Calculated properties

GGA-PBE gives the (11-20) CdSnSb2 surface in #160 (d_slab = 7.1 Å) a work function Φ of 4.74 eV.
GGA-PBE gives a neutral Sb-on-Te antisite (site 2 of 2) in a sheet of Sb3GaSe4Te2 (20-atom cell) (remark: doubtful) a work function Φ of 4.78 eV.
r²SCAN+D3(BJ) gives a 2D form of VS2 in #164 (4 layers thick) a work function Φ of 5.64 eV.
GGA-PBEsol gives the (110) WGeSi surface in #107 (d_slab = 11.6 Å) a work function Φ of 4.44 eV.
GGA-PBEsol gives the (010) TiNbMo2 surface in #44 (d_slab = 4.5 Å) a work function Φ of 4.07 eV.
r²SCAN gives a 2D form of HfSeTe in #164 (2 layers thick) a work function Φ of 4.82 eV.
GGA-PBEsol predicts that the (001) Fe2CoPd surface in #63 (d_slab = 4.0 Å) has a work function Φ of 4.80 eV.
r²SCAN gives a (10-10) slab of SnCu (thickness t ≈ 7 Å) a work function Φ of 4.32 eV.